Calculated properties

compound; symmetry; case; theory; density of states within about 0.2 eV of the Fermi energy [states/eV per atom]
Y₆RuRh₅; #65; (010) facet, 14.3 Å thick film; DFT-r2SCAN; 0.557